Ge2O≡Si• center near the interface of HfO₂/SiO₂ with Si₀.₇₅Ge₀.₂₅(001) coherently strained to Si, 0.4 Å into the Si0.75Ge0.25 from interface 4, the lower (001) face of Si0.75Ge0.25 against SiO2, total charge 0, reaction: Si-H + HF → Si-F + H2 | HISS (remark: one path at one site in one model; the molecule starts bonded to another atom; an end point may not be fully relaxed; not checked against measurements) | energy of the reaction's starting structure, taking the isolated uncharged passivated site plus HF in vacuum as zero -0.66 eV
HF₂⁻-induced Si–O scission of SiF₃-OSi(NH₂)₃ (SiON cluster model) in water, 3 further explicit waters, etchant at 1 mol/L, associative path | r2SCAN-D4/SMD//B3LYP-D4 (remark: this method missed its lab check) | Gibbs energy of the seventh transition state relative to the separated reactants (Si-O breaks, 25 °C) -19.3 kJ/mol | relative Gibbs energy of the post-reaction complex (25 °C, separated reactants as zero) -63.1 kJ/mol
initially bare amorphous HfO2, after adsorbing 15.1 HF per nm², 1.20 nm² cell | r2SCAN+rVV10 (remark: a rebuilt layer, which a real surface needn't reach; from a provisional projection; one patch of a glass that a learned potential made) | pre-modification mean ICOHP of the back bonds to Hf that survive, at surface O that becomes bonded to 1 added H -5.47 eV | final-state average ICOHP of the unbroken back bonds to Hf of surface O atoms having 1 added H neighbors -4.00 eV
In-Zn-O in the amorphous phase (In:Zn at. ratio 1:3), Zn atom (bonded to 4 O; 3.23 Å from the defect) at an O vacancy (charge +2; the missing O was bonded to 3 In and 1 Zn; nearest metals Zn at 1.7 Å, In at 2.6 Å, In at 2.7 Å, In at 2.8 Å and Zn at 3.2 Å) | r2SCAN (remark: such values missed their lab check; a learned potential made the glass; includes a lasting rearrangement of the glass) | ⁶⁷Zn NMR quadrupolar coupling parameter C_Q -17.3 MHz | quadrupolar asymmetry 0.39
isolated Sn⁰–La⁰ atom pair, lowest electronic state found, relative to the separate atoms | scalar-relativistic LDA (remark: not checked against measurements) | pair interaction energy at an interatomic distance of 2.4 Å -2.353 eV | pair interaction energy at an interatomic distance of 2.6 Å -2.987 eV
decomposition of chemisorbed or physisorbed AlH(CH₃)F to surface-bound AlH(CH₃) and F on Al/Ir-terminated IrAl(110) | RPBE//rev-vdW-DF2 (remark: this method puts whole depositions too far uphill; a bond is so stretched that an adsorbate may be little more than its pieces) | reaction energy for separately adsorbed reactants and products 0.85 eV
gaseous ScCl2(NHMe) | PBE0-D3(BJ) | Sc-Cl bond length (central atom to ligand) 2.306 Å | Sc-N bond length (central atom to ligand) 1.935 Å | IAO partial charge of the central Sc atom 1.33 e | QTAIM atomic charge q(Sc) at the central atom 1.99 e
a-SiO₂ with an OH site density of 4.1 sites/nm², reaction O-H* + Ru(EtCp)(dmpd) → O-Ru(EtCp)* + Hdmpd (Ru(EtCp)(dmpd) = (2,4-dimethylpentadienyl)(ethylcyclopentadienyl)ruthenium) at a full inhibitor layer of butylphosphonic acid (bound by BuPO3H2 + OH* → PC4H10O3* + H2O; 3.4 per nm²), less one molecule per cell,, 1.45 nm² cell, gas at 10 Pa | transition-state theory on optB88-vdW//r2SCAN+rVV10 (remark: not checked against measurements; an unconfirmed saddle; one patch of a glass that a learned potential made; the slab has a lower form; with estimated vibrations) | log10 of the surface reaction rate constant relative to the adsorbed state, k in s⁻¹, T = 250 °C -0.9
the gas-phase reaction Si(OCH3)3(CH2CH2CH3) + Si(NH2)4 → Si(NH2)3(NHSi(OCH3)2(CH2CH2CH3)) + CH3OH, second reactant: a molecular model of an amino group; surface modeled: silicon nitride | transition-state theory with Eckart tunneling on r2SCAN-D4//ωB97X-D3(BJ) (remark: not checked against measurements) | log10 of the bimolecular rate constant in cm³/(molecule·s) at 100 °C (high-pressure limit) -30.5 | log10 of the bimolecular rate constant in cm³/(molecule·s) at 200 °C (high-pressure limit) -27.6 | log10 of the bimolecular rate constant in cm³/(molecule·s) at 300 °C (high-pressure limit) -25.7 | log10 of the bimolecular rate constant in cm³/(molecule·s) at 400 °C (high-pressure limit) -24.2
diamond cubic Si (space group Fd-3m), substitutional gold impurity (Au_Si), charge 0, spin 1/2, about C1 symmetry, nucleus: Si with 4 Si at 2.35 to 2.36 Å, 7.79 Å from the atom with the most spin | PBEsol on HSE06 geometries (remark: not the lowest state that a search found; the ground state is unsure; the isotropic part lacks core polarization) | isotropic hyperfine constant a(²⁹Si) -18.9 MHz | A_dip(²⁹Si) (A∥ = A_iso + 2A_dip) -3.84 MHz
gas-phase reaction MoOF3 → MoOF2 + F | a collision-limit estimate on CCSD(T)//PBE0-D3(BJ) (remark: not checked against measurements) | upper-bound log10 k(p→∞) at 200 °C, with k in s⁻¹ -32.0 | upper-bound log10 k(p→∞) at 300 °C, with k in s⁻¹ -23.5 | upper-bound log10 k(p→∞) at 400 °C, with k in s⁻¹ -17.5
amorphous InGaZnO_x (In/Ga/Zn molar ratio 3/1/1), In atom (bonded to 5 O; to 6 O without the defect; 2.45 Å from the defect) at an O vacancy (charge 0; the missing O was bonded to 3 In and 1 Ga; nearest metals In at 2.1 Å, In at 2.1 Å, Ga at 2.2 Å, In at 2.4 Å and In at 2.6 Å) | HSE06 on r2SCAN geometries (remark: such values missed their lab check, which had only other elements; a learned potential made the glass; it may ionize in a larger cell) | ¹¹⁵In quadrupolar coupling constant C_Q 190 MHz
wurtzite GaN co-doped with Ca (16.7% of cation sites) and Sn (16.7% of cation sites), stress-free, one quasi-random Ga32Ca8Sn8N48 cell | r2SCAN+rVV10 | mean basal-plane Born effective charge of N (⊥ c) -2.70 e | mean Z*_zz of N (z ∥ c) -2.80 e
cyclo-CCHCH(O)CHCH_ads at the Ru(10-11) surface | rev-vdW-DF2 (remark: this method missed its lab check) | ΔE_f (vs. H₂O(g), CH₄(g), H₂(g)) 4.43 eV
gas-phase dissociative ionization e⁻ + SiH3(NHMe) → SiH2(NHMe) + H⁺ + 2 e⁻ | B2GP-PLYP-D3(BJ)//ωB97X-D3(BJ) (remark: not checked against measurements) | thermochemical threshold at 0 K 17.31 eV
aqueous cleavage of the Ge-Ge bond of Ge(OGeH3)3-GeH3 (a cluster model of germanium under its native oxide) by OH⁻, 3 further explicit waters, etchant at 1 mol/L, associative path | ωB97M-V/C-PCM//B3LYP-D4 (remark: this method missed its lab check; the change with temperature is unreliable; ωB97M-V's barriers for Ge and SiGe are far above those from measured etch rates) | per-bond log10 TST rate (rate in s⁻¹) for 1 M etchant at T = 80 °C 1.1
decomposition of chemisorbed or physisorbed CH₃CH to surface-bound CH₂CH and H on Al/Rh-terminated RhAl(110) | harmonic transition-state theory on RPBE//rev-vdW-DF2 | log10 of the rate constant of the forward reaction in s⁻¹ at 200 °C 7.2 | log10 of the rate constant of the forward reaction in s⁻¹ at 300 °C 8.2 | log10 of the rate constant of the forward reaction in s⁻¹ at 400 °C 8.9 | base-10 logarithm of the per-site reverse rate constant in s⁻¹ at 300 °C and unit coverages 5.8
Ti adatom on free-standing monolayer h-BN | rev-vdW-DF2 (remark: not checked against measurements) | binding energy of the free neutral atom to the sheet (positive if bound) 0.96 eV
Ge(001)-2x1:H, reaction GeH4(g) + H* → GeH3* + H2(g) (exchange with a surface group; the molecule's Ge atom gives one of its own H atoms to the leaving group, and takes the surface's) at a surface Ge atom, 2.56 nm² cell | RPBE//r2SCAN+rVV10 (remark: not checked against measurements; a lower path may exist) | surface reaction barrier from the adsorbed reactant, E_act 2.00 eV | transition state energy with respect to the isolated reactants 2.18 eV | backward barrier from the adsorbed products 2.29 eV | energetic span of the reaction path, desorption included (largest rise from any state to a later one) 2.18 eV
amorphous In-Ga-Zn oxide (In:Ga:Zn = 2:1:3), O atom (bonded to 2 In and 2 Zn at 1.95 to 2.35 Å), defect-free, quenched sample 2 | HSE06 on r2SCAN geometries (remark: such values missed their lab check; a learned potential made the glass) | ¹⁷O quadrupolar coupling constant C_Q 2.70 MHz
interstitial H near the a-HfO₂/a-InGa₃Zn₂O₈ interface, 0.9 Å into the amorphous InGa3Zn2O8 from interface 1, bonded to 1 O at charge +1, bonded to 1 O at charge -1 | r2SCAN (remark: one site in one model; one charge is only metastable; the glass itself may hold the carrier; includes a wider rearrangement of the stack; the H stays a proton, with its electrons on the stack's own atoms; the same calculation in HSE06 missed its lab check) | (0/-1) charge transition level above the VBM of amorphous InGa₃Zn₂O₈ 1.90 eV
dissociative electron attachment to gas-phase BBr₂I yielding I⁻ and BBr₂ | r2SCAN-D4//ωB97X-D3(BJ) (remark: not checked against measurements) | thermochemical threshold at 0 K 0.25 eV
Cu at the coincidence interface of Ir(111) with Ti-terminated TiN(111), one solute atom per 1.02 nm², matched at 16:13 surface cells, rotated by 13.9°, TiN strained by 0.8% and 0.8% | PBEsol (remark: the same calculation in r2SCAN missed its lab check; an idealized interface, with no sites tried inside the TiN; the conductor would break within itself first) | effect of solute on work of separation, per solute atom, Rice-Wang (positive = cohesion-enhancing, negative = embrittling), TiN-side fracture surface carrying the solute -0.03 eV
Ga-Zn-O in the amorphous phase (Ga:Zn at. ratio 5:1), Ga atom (bonded to 5 O at 1.89 to 2.13 Å), defect-free, quenched sample 1 | r2SCAN with semicore states (remark: such values missed their lab check; a learned potential made the glass) | quadrupole interaction constant C_Q of the ⁷¹Ga nucleus -19.2 MHz